NiAl in R3̄m, rhombohedral by DFT (PBE) (remark: doubtful) → mean Fermi velocity ⟨v_F⟩ 6.189 10⁵ m/s
CrHfN₂ in P6̄m2, hexagonal, on the lattice of HfTiN2 by LAK (remark: doubtful) → mean Fermi velocity ⟨v_F⟩ 2.779 10⁵ m/s
TaSiCSn in Pmm2, orthorhombic by DFT (PBEsol) → mean Fermi velocity ⟨v_F⟩ 3.833 10⁵ m/s
WNb2 in P-3m1, +0.5% biaxial strain in the (0001) plane by DFT (PBEsol) (remark: doubtful) → mean Fermi velocity ⟨v_F⟩ 4.992 10⁵ m/s
MnTe in P63/mmc, at 6 GPa by revPBE → mean Fermi velocity ⟨v_F⟩ 2.714 10⁵ m/s, max. atomic spin moment m_s 3.055 μB [measured: MnTe (NiAs type, P63/mmc) at ambient pressure: ordered moment = 5 μB (for Mn)]
SnGaAg₂ in P6̄m2, hexagonal by DFT (PBE) (remark: doubtful) → mean Fermi velocity ⟨v_F⟩ 9.200 10⁵ m/s
HoB2 in P6/mmm, +2% biaxial strain in the (0001) plane by WC → mean Fermi velocity ⟨v_F⟩ 0.487 10⁵ m/s, max. atomic spin moment m_s 3.782 μB
B2 IrAl in Pm-3m by r2SCAN meta-GGA → mean Fermi velocity ⟨v_F⟩ 5.002 10⁵ m/s, shear modulus (VRH average) 105.2 GPa, Hill-averaged Young's modulus 276.7 GPa, C11 340.5 GPa, C12 203.9 GPa, C44 140.5 GPa